We ran HSE06 hybrid DFT on sulfur dioxide (Ama2, No. 40) and found that its calculated band gap is 5.88 eV.
When Mg3CdS4 (R-3m) is calculated with optPBE-vdW, the volume is 18.7 Å³ per atom.
When Au4Ga3 (I4/mmm) is calculated with r2SCAN meta-GGA, the density is 13.62 g/cm³, the mean distance to the nearest neighbour is 2.596 Å, the lattice constant a is 3.607 Å, the lattice constant c is 18.68 Å and the mean distance from the Ga site to its 10 nearest neighbours is 2.832 Å.
When Ca2TeBr2 (C2/m) is calculated with HSE06 hybrid DFT, the calculated band gap is 3.43 eV.
We ran GW (G0W0@HSE06) on K₂SeSO₅ (P1, No. 1) and found that its calculated band gap is 7.58 eV.
We ran r2SCAN meta-GGA on ZrTiTa₄Mo₆ (C2/m, No. 12) (remark: without LO-TO splitting) and found that its highest zone-center phonon is 249 cm⁻¹.
When Cr₂FeAl (Pmmm, No. 47) (+1.2% isotropic strain within the (001) plane) is calculated with optB88-vdW+SOC (remark: doubtful), the magnetic moment is 0.24 μB per atom.
When AgCNTe (Pnnm) is calculated with DFT (PBEsol), the calculated band gap is 1.66 eV.
When K₂Li₂TeSe (Pmc2₁, No. 26) is calculated with r2SCAN meta-GGA, the volume is 26.6 Å³ per atom.
When TiNbMoGa (P4mm) is calculated with DFT (PBEsol), the formation energy is -0.34 eV per atom.
We ran r2SCAN meta-GGA on Zr₃Mn₃Co₃Si₂Ge (Imm2, No. 44) and found that its volume is 13.2 Å³ per atom.
When Cd₂Hg₄Se₃S₃ (P1, No. 1) is calculated with HSE06 hybrid DFT, the formation energy is -0.45 eV per atom.
We ran PET-OMat-S (machine-learned potential) on MnAl₅ (P6̄2m, No. 189) (+0.5% isotropic strain within the (0001) plane) and found that its lowest optical phonon at the zone centre (negative if imaginary) is 118.8 cm⁻¹.
When cadmium hafnate (R3̄, No. 148) is calculated with r2SCAN meta-GGA, the lowest optical phonon at the zone centre (negative if imaginary) is 105.9 cm⁻¹, the mean electronic relative permittivity is 4.290, the long-wavelength refractive index (mean over directions) is 2.071 and the birefringence (extraordinary less ordinary index) is -0.082.
When In₂Sn (P6₃/mmc, No. 194) is calculated with r2SCAN+SOC, the volume is 26.9 Å³ per atom.
We ran r2SCAN+D3(BJ)-ATM+SOC on Rb₂AuCuSe₂ (C2/m, No. 12) and found that its formation energy is -0.82 eV per atom.
When strontium aluminum niobate (Fm3̄m, No. 225) is calculated with SevenNet-l3i5 (machine-learned potential), the volume is 12.2 Å³ per atom.
When In₄BiSb₂Se (I4̄2m, No. 121) is calculated with r2SCAN meta-GGA, the lattice constant a is 6.606 Å, the lattice constant c is 13.16 Å, the density is 5.728 g/cm³, the mean distance to the nearest neighbour is 2.821 Å, the shortest distance from Se to its first shell of neighbours is 2.785 Å and the longest distance from Se to its first shell of neighbours is 2.785 Å.
We ran DFT-LDA on SrMg2ZnGa (I4mm) and found that its volume is 22.5 Å³ per atom.
We ran PET-OMAD-S (machine-learned potential) on TaCuSn (P6₃/mmc, No. 194) (remark: without LO-TO splitting) and found that its highest zone-center phonon is 210 cm⁻¹.
When Nb2MoCo (P4/mmm) (+3.6% uniaxial strain along [001]) is calculated with SevenNet-l3i5 (machine-learned potential), the energy relative to the unstrained cell is 4.088 meV/atom and the uniaxial stress, positive in tension is 2.171 GPa.
When Ga₂Al₃As₅ (Cm, No. 8) (uniaxially strained by -2.4% along [100], zero transverse strain) is calculated with HSE06 hybrid DFT, the calculated smallest direct gap is 2.198 eV, the energy relative to the unstrained cell is 6.344 meV/atom and the uniaxial stress, positive in tension is -3.744 GPa.
When HfZrCN (R3m) is calculated with DFT (PBEsol), the volume is 12.1 Å³ per atom.
We ran r2SCAN meta-GGA on ZrNiCuAl (F4̄3m, No. 216) (-0.75% isotropic strain within the (001) plane) (remark: without LO-TO splitting) and found that its highest zone-center phonon is 287 cm⁻¹.